Rh3IrAl4 [P4/mmm]
functional: WC
density of states within about 0.2 eV of the Fermi level: 0.311 states/eV per atom

Mg2ScNi3 [P4/mmm]
functional: vdW-DF-cx
density of states within about 0.2 eV of the Fermi level: 0.599 states/eV per atom

NbMoSe3Te [P3m1]
functional: HSE06+D3(BJ)
density of states within about 0.2 eV of the Fermi level: 0.367 states/eV per atom

TiPdGe [P-62m], [11-20] axis strained uniaxially by -0.5%
functional: N12
density of states within about 0.2 eV of the Fermi level: 0.509 states/eV per atom
energy relative to the unstrained cell: 0.274 meV/atom
uniaxial stress, positive in tension: -0.838 GPa

PbSi4C [Imm2]
functional: DFT (PBEsol)
density of states within about 0.2 eV of the Fermi level: 0.284 states/eV per atom

MoAlB4 [P6/mmm]
functional: DFT (PBEsol)
density of states within about 0.2 eV of the Fermi level: 0.378 states/eV per atom
shear modulus (Hill average): 143.7 GPa
Young's modulus (Hill average): 359.5 GPa
elastic constant C11: 587.0 GPa
elastic constant C12: 162.7 GPa
elastic constant C13: 68.05 GPa

MnFe2Ni [I4/mmm]
functional: DFT (PBEsol)
remark: doubtful
density of states within about 0.2 eV of the Fermi level: 0.948 states/eV per atom
mean Fermi velocity: 2.644 10⁵ m/s
spin polarisation near the Fermi level: -27.14 %
largest spin moment on one atom: 2.247 μB

CuIn4Sb [C2/m]
functional: DFT (PBEsol)
density of states within about 0.2 eV of the Fermi level: 0.425 states/eV per atom
shear modulus (Hill average): 11.90 GPa
Young's modulus (Hill average): 33.02 GPa
Drude plasma energy (mean over directions): 7.032 eV
resistivity times mean free path, ρλ (mean over directions): 11.08 10⁻¹⁶ Ω m²
Poisson's ratio (Hill average): 0.387

CaLa2Hg3 [P4/mmm]
functional: r2SCAN+D3(BJ)
density of states within about 0.2 eV of the Fermi level: 0.909 states/eV per atom

LaScP [I4/mmm]
functional: HSE06 hybrid DFT
density of states within about 0.2 eV of the Fermi level: 0.753 states/eV per atom

Ti3S2Se4 [P-3m1]
functional: r2SCAN+rVV10
density of states within about 0.2 eV of the Fermi level: 0.234 states/eV per atom

Sc3RuRh2Ga3 [P-62m]
functional: DFT-LDA
density of states within about 0.2 eV of the Fermi level: 0.772 states/eV per atom

YScCu6 [P4/mmm]
functional: HSE06 hybrid DFT
density of states within about 0.2 eV of the Fermi level: 0.426 states/eV per atom
shear modulus (Hill average): 6.57 GPa
Young's modulus (Hill average): 19.24 GPa
elastic constant C11: 115.0 GPa
elastic constant C12: 61.14 GPa
elastic constant C13: 89.32 GPa

Ta2WNbC2 [Pm]
functional: v2-sregTM
density of states within about 0.2 eV of the Fermi level: 0.363 states/eV per atom

TaWSe2Te2 [P3m1], +1% (0001) biaxial strain
functional: r2SCAN+rVV10
density of states within about 0.2 eV of the Fermi level: 0.480 states/eV per atom
energy relative to the unstrained cell: 2.749 meV/atom
mean in-plane stress, positive in tension: 1.802 GPa

Hf3ZrC2S2 [P3m1]
functional: LAK
density of states within about 0.2 eV of the Fermi level: 0.183 states/eV per atom

BaAg2Si2 [I4/mmm]
functional: r2SCAN-L
density of states within about 0.2 eV of the Fermi level: 0.366 states/eV per atom

CoPdCu2N [P4/mmm], -1.5% biaxial strain in the (001) plane
functional: AM05
remark: doubtful
density of states within about 0.2 eV of the Fermi level: 0.684 states/eV per atom
energy relative to the unstrained cell: 5.235 meV/atom

Ag5Cu3 [P4/mmm]
functional: DFT-LDA
density of states within about 0.2 eV of the Fermi level: 0.281 states/eV per atom

ordered ScTe0.5S0.5 [P63/mmc], lattice fixed to that of Y2TeS
functional: WC
density of states within about 0.2 eV of the Fermi level: 0.436 states/eV per atom

Pd2AgGa [P4/mmm]
functional: r2SCAN meta-GGA
density of states within about 0.2 eV of the Fermi level: 0.283 states/eV per atom
mean Fermi velocity: 8.916 10⁵ m/s
Drude plasma energy (mean over directions): 6.762 eV
Drude plasma energy (in the basal plane): 6.218 eV
Drude plasma energy (along c): 7.736 eV
resistivity times mean free path, ρλ (mean over directions): 11.18 10⁻¹⁶ Ω m²

Lu2SiS [R-3m], on the lattice of Sc2SiS
functional: r2SCAN+SOC
density of states within about 0.2 eV of the Fermi level: 0.274 states/eV per atom
mean Fermi velocity: 4.888 10⁵ m/s

La4O [Pm-3m], -0.8% biaxial strain in the (110) plane
functional: DFT (PBEsol)
density of states within about 0.2 eV of the Fermi level: 1.046 states/eV per atom
energy relative to the unstrained cell: 1.241 meV/atom
mean in-plane stress, positive in tension: -0.929 GPa

Ag7P [Fm-3m]
functional: LDA (VWN)
remark: doubtful
density of states within about 0.2 eV of the Fermi level: 0.295 states/eV per atom